Simulation summary

r²SCAN + transition-state theory with r²SCAN vibrations gives orthorhombic Rh2Si in Pnma (0.2 at% Si above stoichiometry) (remark: this method missed its lab check on diffusion in compounds; a lower path may exist) an activation energy for net-transport (non-tracer) diffusion of Rh along the c axis at 300 °C of 1.39 eV, a base-10 logarithm of the net-transport diffusion coefficient of rhodium along [001], as distinct from its tracer value, in cm²/s at 100 °C of -24.1, a base-10 logarithm of the net-transport diffusion coefficient of rhodium along [001], as distinct from its tracer value, in cm²/s at 300 °C of -17.4, a base-10 logarithm of the net-transport diffusion coefficient of rhodium along [001], as distinct from its tracer value, in cm²/s at 400 °C of -15.6, a pre-exponential factor of the net-transport (non-tracer) diffusion coefficient of Rh along the c axis of 7e-06 cm²/s and an activation volume of the non-tracer, net-transport diffusivity of Rh in the [001] direction of 0.84 atomic volumes.